Computed values

[RPBE-D3//r2SCAN+rVV10] B2H6 on the chlorinated rutile TiO2(110) surface carrying 2.6 terminal and 2.6 bridging Cl atoms per nm², coverage 0.87 × 10¹⁴ cm⁻², molecular state (remark: not checked against measurements; depends on the slab's thickness; at best metastable, as a reacted form is lower in r2SCAN+rVV10): binding energy to the surface (negative if bound) = -0.57 eV
[RPBE//rev-vdW-DF2] MoO2I2 on CH3/Mo(110) at a precoverage of 7.1 CH3/nm², 1.12 nm² surface supercell (remark: the same calculation in rev-vdW-DF2 missed its lab check on clean surfaces): ΔE_ads (negative for stable adsorption) = -0.52 eV